Simulation summary

BaBi2O6 (P-31m, #162) | a symmetry test for polarity (on r2SCAN's structure) | theoretical polarization switching field 0 MV/cm
BiMg2O4 (Fd-3m) | a symmetry test for polarity (on r2SCAN's structure) | theoretical polarization switching field 0 MV/cm